Calculated properties

compound & space group & method & bulk modulus [GPa] \\
\hline
Al1 Cr1 Ga2 Ru4 & P4/mmm & r2SCAN meta-GGA & 211 \\
Cu2 O5 Rb3 & Cmcm & r2SCAN+U & 23 \\
Ca3 Pd2 Zn9 & Immm & r2SCAN meta-GGA & 71 \\
O4 Tc1 Zr1 & P-42_1m & r2SCAN meta-GGA & 230 \\